First-principles data

r²SCAN run on Al4Ru2CoCu [Amm2], on the lattice of Ti4Ru2CoCu finished: mean distance to the nearest neighbour = 2.599 Å, mean distance from the Al site to its 14 nearest neighbours = 2.810 Å
r²SCAN run on TiAu4 [Pnma], +1.5% biaxial strain in the (001) plane, other dimensions held finished: mean distance to the nearest neighbour = 2.789 Å, shortest distance from Au to its first shell of neighbours = 2.774 Å, longest distance from Au to its first shell of neighbours = 3.031 Å
r²SCAN run on V4ZnAlC2 [P-6m2], +3% uniaxial strain along [1-100], other dimensions held finished: mean distance to the nearest neighbour = 2.192 Å, shortest distance from Al to its first shell of neighbours = 2.759 Å, longest distance from Al to its first shell of neighbours = 2.962 Å
PBEsol run on Au5In2Bi2 [P-3m1], on the lattice of Au5In2Sb2 finished: mean distance to the nearest neighbour = 2.787 Å, mean distance from the Bi site to its 6 nearest neighbours = 2.888 Å
r²SCAN+D3(BJ) run on trigonal ordered TiS0.5Se1.25Te0.25 [P3m1], with the lattice vectors of Zr4S2Se5Te finished: mean distance to the nearest neighbour = 2.581 Å, mean distance from the Ti site to its 6 nearest neighbours = 2.605 Å
r²SCAN run on orthorhombic InB6N4As3 [Imm2], ε_biax = -2.4% in the (010) plane, all other strains zero finished: mean distance to the nearest neighbour = 1.792 Å, shortest distance from In to its first shell of neighbours = 2.101 Å, longest distance from In to its first shell of neighbours = 2.101 Å
r²SCAN run on NbCu7 [Fm-3m], on the lattice of CrCu7 finished: mean distance to the nearest neighbour = 2.567 Å, mean distance from the Nb site to its 12 nearest neighbours = 2.567 Å
PBEsol run on orthorhombic Mg2CdSnSe4 [Pmm2], with the lattice vectors of Mg2PbSnSe4 finished: mean distance to the nearest neighbour = 2.816 Å, mean distance from the Cd site to its 6 nearest neighbours = 2.922 Å
r²SCAN run on Pt2Ga [P63/mmc], on the lattice of Pt2Al finished: mean distance to the nearest neighbour = 2.576 Å, mean distance from the Ga site to its 11 nearest neighbours = 2.729 Å
r²SCAN run on orthorhombic VSTe [I212121], with the lattice vectors of SnSTe finished: mean distance to the nearest neighbour = 2.338 Å, mean distance from the V site to its 2 nearest neighbours = 2.219 Å
HSE06 run on rhombohedral Ba2BiTaO6, [1-100]–[0001] shear strain: +3.6% finished: mean distance to the nearest neighbour = 2.171 Å, shortest distance from Ba to its first shell of neighbours = 2.710 Å, longest distance from Ba to its first shell of neighbours = 2.789 Å
r²SCAN run on orthorhombic ordered Ti3Co2Si1.5Ge1.5 [Amm2], with the lattice vectors of Hf6Co4Si3Ge3 finished: mean distance to the nearest neighbour = 2.455 Å, mean distance from the Ti site to its first shell of neighbours = 3.039 Å